DFT results

When Bi3Gd13O24 [Pm] is calculated with DFT (r2SCAN), the density is 8.76 g/cm³ and the cohesive energy is 6.40 eV/atom.
When CoScSi [P-62m] is calculated with DFT (r2SCAN), the density is 4.93 g/cm³, the energy above competing phases is 85 meV/atom and the states at Fermi level is 0.29 per eV per atom.
When AuMgCs2As [Cmcm] is calculated with DFT (r2SCAN), the density is 5.43 g/cm³ and the energy above competing phases is 13 meV/atom.
We ran DFT (r2SCAN) on AlGaMgO4 [Imma] and found that its density is 4.55 g/cm³, its energy above competing phases is 18 meV/atom and its cohesive energy is 5.61 eV/atom.
We ran DFT (r2SCAN) on Pt7W [Fm-3m] and found that its density is 21.03 g/cm³, its energy above competing phases is 160 meV/atom, its cohesive energy is 6.03 eV/atom and its states at Fermi level is 1.32 per eV per atom.
We ran DFT (r2SCAN) on Ca3TiO5 [P4/mmm] and found that its density is 3.50 g/cm³, its energy above competing phases is 88 meV/atom and its cohesive energy is 6.05 eV/atom.
When RbSi6C6H12I [P2_1/m] is calculated with DFT (r2SCAN), the density is 2.12 g/cm³ and the cohesive energy is 4.26 eV/atom.
We ran DFT (r2SCAN) on NbSc4Sr2Ba3O13 [P4/mmm] and found that its density is 5.29 g/cm³, its energy above competing phases is 52 meV/atom, its cohesive energy is 6.37 eV/atom and its states at Fermi level is 0.06 per eV per atom.
We ran DFT (r2SCAN) on RbHf4Ta2N9 [P-1] and found that its density is 8.24 g/cm³, its energy above competing phases is 40 meV/atom and its cohesive energy is 6.87 eV/atom.
We ran r2SCAN+rVV10 on Cd3Mg3Te2Se4 [P-4m2] and found that its density is 4.60 g/cm³, its energy above competing phases is 91 meV/atom and its cohesive energy is 3.03 eV/atom.
We ran DFT (r2SCAN) on Sb3AsS4Br3Cl [P1] and found that its density is 4.09 g/cm³, its energy above competing phases is 15 meV/atom and its cohesive energy is 2.78 eV/atom.
When Zr5As3O [P6_3/mcm] is calculated with DFT (r2SCAN), the density is 7.52 g/cm³, the energy above competing phases is 96 meV/atom, the cohesive energy is 5.96 eV/atom and the states at Fermi level is 0.42 per eV per atom.
When Ba4V2O8Te [R-3m] is calculated with DFT (r2SCAN), the density is 4.83 g/cm³, the energy above competing phases is 72 meV/atom and the cohesive energy is 5.77 eV/atom.
When Ca3(AsO4)2 [C2/c] is calculated with DFT (r2SCAN), the density is 4.06 g/cm³, the energy above competing phases is 11 meV/atom and the cohesive energy is 5.16 eV/atom. Experiment gives Ca3(AsO4)2 (R3c) a density of 3.6 g/cm³ (298 K).
We ran DFT-PBEsol on Ni3La4 [I-43d] and found that its density is 7.36 g/cm³, its energy above competing phases is 44 meV/atom and its states at Fermi level is 1.14 per eV per atom.
When LaBaTe2 [R-3m] is calculated with r2SCAN+rVV10, the density is 5.86 g/cm³, the energy above competing phases is 28 meV/atom, the cohesive energy is 4.82 eV/atom and the states at Fermi level is 0.51 per eV per atom.